Q: What does r²SCAN+U+rVV10 give for Mg2CrI6 (C2/m)?
A: The hole effective mass along a is 0.94 mₑ and the b-axis hole effective mass is 4.3 mₑ.

Task: estimate the r²SCAN+rVV10 result for K2Tl2PbCl6 (C2/m).
Answer: hole effective mass along [101] 0.70 mₑ, b-axis hole effective mass 5.1 mₑ and m*h (2° off [10−1]) 18 mₑ

Task: estimate the r²SCAN+rVV10 result for RbTlOsCl6 (C2).
Answer: hole effective mass at 24° from the normal to the ab plane 32 mₑ

Q: What does r2SCAN meta-GGA give for KCaBO3 (P63/mmc)?
A: The m* of holes parallel to the (001) plane is 1.3 mₑ and the hole mass parallel to the c-axis is 11 mₑ.

Q: What does r2SCAN meta-GGA give for Cs2RbAu3 (P4/mmm)?
A: The m* of holes parallel to the (001) plane is 0.23 mₑ and the hole mass parallel to the c-axis is 0.21 mₑ.

Q: What does r2SCAN meta-GGA give for Li3Cr2PuS6 (C2/m)?
A: The hole effective mass at 12° from the a axis is 1.7 mₑ, the hole effective mass at 12° from the normal to the ab plane is 2.7 mₑ and the b-axis hole effective mass is 4.3 mₑ.

Task: estimate the r²SCAN+rVV10 result for ScPSe2S2 (P-1).
Answer: mh* (11° from b*) 0.73 mₑ, m* of holes at 12° from the c-axis 1.9 mₑ and hole effective mass at 4° from the a axis 6.5 mₑ

Task: estimate the r²SCAN+rVV10 result for RbSbOSe (Cc).
Answer: hole mass parallel to the c-axis 0.59 mₑ, b-axis hole effective mass 3.1 mₑ and hole effective mass perpendicular to the bc plane 6.8 mₑ

Q: What does r2SCAN meta-GGA give for CuCrTiS4 (P2)?
A: The m* of holes at 9° from the c-axis is 0.53 mₑ, the mh at 9° to the (100) plane normal is 0.81 mₑ and the b-axis hole effective mass is 1.1 mₑ.

Q: What does r²SCAN+rVV10 give for K10O3Br4 (I4/mmm)?
A: The m* of holes parallel to the (001) plane is 1.3 mₑ.

Q: What does r2SCAN meta-GGA give for NaLi2PbF8 (P2/m)?
A: The hole effective mass at 3° from the a axis is 2.2 mₑ, the hole effective mass at 3° from the normal to the ab plane is 14 mₑ and the b-axis hole effective mass is 24 mₑ.

Task: estimate the r²SCAN+U result for Ni(VO)2(PO4)2 (P21/c).
Answer: b-axis hole effective mass 41 mₑ